Calculated properties

Li2GeTeO6 (space group R3) / vdW-DF-cx / mean atomic volume: 10.5 Å³/atom
Tl2Cr2O7 (space group C2/c) / an optimally tuned hybrid (PBE-based) / optimally tuned short-range exact-exchange fraction: 53.0 % / Wannier spread Ω of the orbital used for tuning: 2.51 Å²